DFT results

compound	case	functional	r(Hf-O), leaving ligand, reactant geometry [angstrom]	total Wiberg-Mayer bond index to the leaving ligand	relaxed stretching force constant of the bond being broken [N/m]	sum of Bader atomic charges over the leaving ligand in the reactant [e]	De (frozen fragment geometries) [kJ/mol]
gas-phase reaction HfCl3(OSiMe3) → HfCl3 + OSiMe3	-	PBE0-D3(BJ)	1.871	1.14	471	-0.57	608
gas-phase reaction HfCl2(OiPr)2 → HfCl2(OiPr) + OiPr	-	PBE0-D3(BJ)	1.879	1.10	447	-0.60	538
gas-phase reaction HfF4(thf) → HfF4 + THF	thf: tetrahydrofuran	PBE0-D3(BJ)	2.298	0.29	91	0.07	127